Computed values

Na4TlBr5 (No. 71) was studied in r2SCAN with spin–orbit coupling, where its valence spin splitting equals 0.00 meV, its valence spin splitting coefficient α equals 0.00 eV Å, its conduction spin splitting equals 0.00 meV and its conduction spin splitting coefficient α equals 0.00 eV Å.
HfPt8 (No. 139) was studied in r²SCAN, where its colour CIELAB (L*) equals 82, its colour CIELAB (a*) equals 0.00, its colour CIELAB (b*) equals 5 and its colour CIELAB (C*) equals 5.
Within r²SCAN, KBe4(BO3)3 (No. 13) is found to have an elastic constant (C44) of 80.8 GPa, an elastic constant (C55) of 63.1 GPa, an elastic constant (C66) of 74.7 GPa, an elastic constant (C15) of 36.9 GPa, an elastic constant (C25) of 6.8 GPa and an elastic constant (C35) of 38.2 GPa.
NiAs-type CoSb (No. 194) was studied in r²SCAN, where its resistivity times mean free path along worst axis equals 20.6 ×10⁻¹⁶ Ω m².
Sc8CSe4S3 (No. 166) was studied in r²SCAN, where its nearest neighbours (Sc–C) equals 2.34 Å, its nearest neighbours (Sc–S) equals 2.55 Å and its nearest neighbours (Sc–Se) equals 2.72 Å.
TlAcMnSe3 (No. 11) was studied in r2SCAN+rVV10, where its field gradient Vzz (Ac) equals 16.7 ×10²¹ V/m² and its field gradient's asymmetry (Ac) equals 0.14.
KAlBr4 (No. 52) was studied in r2SCAN+rVV10, where its electron density of states mass equals 0.39 m_e, its effective density of conduction states at 300 K equals 6.1e+18 per cm³, its distance to the next conduction band equals 0.48 eV, its hole mass equals 2.7 m_e, its hole density of states mass equals 2.9 m_e and its effective density of valence states at 300 K equals 1.2e+20 per cm³.
La2PtCu (No. 38) was studied in r²SCAN, where its resistivity times mean free path along worst axis equals 15.9 ×10⁻¹⁶ Ω m².
Within r²SCAN, BaPtCu (P-6m2) is found to have a reflectance (450 nm) of 44 %, a reflectance (550 nm) of 44 %, a reflectance (633 nm) of 39 % and a reflectance (650 nm) of 39 %.
Na2Ni(CO3)(SO4) (P21/m) was studied in r2SCAN+U, where its energy above hull equals 56 meV/atom and its density equals 2.87 g/cm³.
K4Cd2SnGe (No. 38) was studied in r²SCAN, where its electron density of states mass equals 0.77 m_e, its effective density of conduction states at 300 K equals 1.7e+19 per cm³, its distance to the next conduction band equals 0.58 eV, its hole mass equals 0.84 m_e, its hole density of states mass equals 0.93 m_e and its effective density of valence states at 300 K equals 2.3e+19 per cm³.
La2AgZn5 (No. 63) was studied in r²SCAN, where its electrons per atom (filled shells, Zn 3d) equals 10 and its band centre from the Fermi level (filled shells, Zn 3d) equals -7.32 eV.